DFT results

We ran PBE on GaInSe₂ (P4/mmm) and found that its density of states N(E) averaged over approximately EF ± 0.2 eV is 0.413 states/eV per atom and its average band velocity magnitude at EF is 7.698 10⁵ m/s.

When the (0001) surface of D019 MgCd3 (P63/mmc) (12.6 Å film) is calculated with PBE (remark: doubtful), the density of states N(E) averaged over approximately EF ± 0.2 eV is 0.267 states/eV per atom.

When a sheet of ZrSeTe (P-3m1) (3 ML) is calculated with LDA, the density of states N(E) averaged over approximately EF ± 0.2 eV is 0.238 states/eV per atom.

When a (001) film of In (about 11 Å thick, with Cu for the outermost In) is calculated with LDA (remark: doubtful: the k-mesh, or the interpolation on it, may be too coarse), the density of states N(E) averaged over approximately EF ± 0.2 eV is 0.416 states/eV per atom.